Q: What does HSE12 give for Ti6CoNi2Pd3 (#65) (remark: doubtful: the cell and its end members may not have kept one structure)?
A: The energy of mixing from Ti2CoPd and Ti2NiPd in the P4/mmm structure is 8.667 meV/atom.